Simulation summary

| formula | space group | system | theory | result |
|---|---|---|---|---|
| Sc2TiInO | P4/mmm | W substituting for Ti, 1 in 6 | r²SCAN | near-Fermi-level density of states (DOS, window half-width ≈ 0.4 eV) 0.628 states/eV per atom; DOS spin polarization near E$_{F}$ 11.01 %; net spin magnetic moment per cell 6.731 Bohr magnetons; largest on-site spin moment 0.783 Bohr magnetons |
| TiPdSi(10$\bar{1}$0) surface | #189 | 9.2 Å thick | r²SCAN | surface energy per unit area 2.16 J m⁻² |
| MgGeAs$_{2}$ | #122 | Ni$_{\mathrm{Ge}}$, on 1 of 8 sublattice sites | SevenNet-l3i5 (machine-learned potential) | substitution energy 0.68 eV |
| BaZnGe | P63/mmc | - | r²SCAN | enthalpy of formation -0.60 eV per atom |